A Ga atom (bonded to 4 O; 3.85 Å from the defect) at interstitial H (charge +1; as a hydroxyl; nearest metals Zn at 2.3 Å, Ga at 2.5 Å, Zn at 2.6 Å, Ga at 2.7 Å and Zn at 3.4 Å) in InGaZnO4 (amorphous) was studied in LAK on r2SCAN geometries (remark: such values missed their lab check; a learned potential made the glass), where its ⁷¹Ga NMR quadrupolar coupling parameter C_Q equals -27.8 MHz. A Ga atom (with a share of the trapped electrons; neighbours O at 1.98, 1.99 and 2.02 Å; nearest metal Zn at 2.50 Å; 1.62 Å from the defect) at an O vacancy holding one H (charge -1; as H on metal; the missing O was bonded to 1 In, 1 Ga and 2 Zn; nearest metals Zn at 1.4 Å, Ga at 1.6 Å, Zn at 2.3 Å, In at 2.4 Å and Ga at 3.4 Å) in amorphous In-Ga-Zn oxide (In:Ga:Zn = 1:3:2) was studied in DFT (r2SCAN) (remark: such values missed their lab check; a learned potential made the glass; it may ionize in a larger cell; metals trap two of the electrons, and in HSE06 such forms are almost never as stable as charge +1), where its ⁷¹Ga NMR quadrupolar coupling parameter C_Q equals -27.5 MHz and its η (EFG) equals 0.65. A Ga atom (bonded to 4 O; 3.14 Å from the defect) at an O vacancy (charge 0; the missing O was bonded to 3 Ga; nearest metals Ga at 1.6 Å, Ga at 1.6 Å, Ga at 3.0 Å, Ga at 3.1 Å and Ga at 3.8 Å) in Ga2O3 (amorphous) was studied in DFT (r2SCAN) (remark: such values missed their lab check; a learned potential made the glass; the sign means little, as η is near 1), where its ⁷¹Ga NMR quadrupolar coupling parameter C_Q equals -28.6 MHz and its η (EFG) equals 0.94.